monoclinic Al7YN8 in Cm, No. 8 was studied in Boltzmann equation in r2SCAN, where its ratio of the lattice thermal conductivity in r2SCAN at 300 K in the best direction to that in the worst equals 1.1, its lattice thermal conductivity in r2SCAN at 300 K in the worst direction equals 39.17 W/(m K), its mean width of the phonons, as a share of their frequency, in r2SCAN at 300 K equals 0.4 % and its mean lattice thermal conductivity at 300 K by the Boltzmann equation in r2SCAN equals 41.05 W/(m K). Within r²SCAN, tetragonal HfSiS in P4/nmm, No. 129 is found to have a width of the hyperbolic range of photon energy of 0.36 eV, a chroma C* of 2, a lightness L* of 71, a redness a* of 0.00, a yellowness b* of 2 and a least plasma energy over polarisations of 1.23 eV. tetragonal Ga9Ru5Ca2 in I4/mmm, No. 139 was studied in isotropic Eliashberg theory in r2SCAN, where its superconducting temperature by isotropic Eliashberg theory in r2SCAN, with any correction for spin-orbit coupling equals 0.0 K. Within Boltzmann equation in the hybrid HSE06, trigonal AlFeTeO6 in P-31c, No. 163 is found to have a share of the lattice thermal conductivity that is tunnelling between modes at 300 K by the Boltzmann equation in HSE06 of 3.24 % and a mean width of the phonons, as a share of their frequency, at 300 K by the Boltzmann equation in HSE06 of 1.07 %. tetragonal Hg3AgLu4 in I4/mmm, No. 139 was studied in r2SCAN+rVV10, where its density equals 12.79 g/cm³, its energy above competing phases equals -1 meV/atom, its cohesive energy equals 3.47 eV/atom and its states at Fermi level equals 0.53 per eV per atom. Within anisotropic Eliashberg theory in PBEsol, niobium indium carbide MAX phase is found to have a superconducting temperature by anisotropic Eliashberg theory of 0.0 K. As measured, it has a superconducting temperature of 7.5 K. Within an optimally tuned hybrid (PBE-based, with a spin-orbit correction), trigonal AlGeO3 in P-31m, No. 162 is found to have a computed excess of the least direct gap over the band gap, by the optimally tuned hybrid of 0.00 eV. Within r2SCAN+rVV10, orthorhombic In2DyLaO6 in Pmn2_1, No. 31 is found to have a volume of 13.4 Å³/atom. Within r²SCAN, orthorhombic Sc3Se in Pnma, No. 62 is found to have a largest atomic moment of 0.24 μB, a magnetisation of 0.00 T, a size of the spin polarisation at Fermi level of 0.00 % and a lead of parallel spins over the best other order of -18 meV per magnetic atom. The (11-20) facet of rhombohedral ZnRh4Sc3 in R-3m, No. 166 was studied in r²SCAN, where its work function equals 4.10 eV. Pb2ZrTiO6 in P4mm was studied in DD-RSH-CAM with spin-orbit coupling, where its computed band gap equals 3.65 eV. hexagonal AuZr2Hf2C3 in P6_3/mmc, No. 194 was studied in r²SCAN, where its formation energy equals -0.94 eV/atom.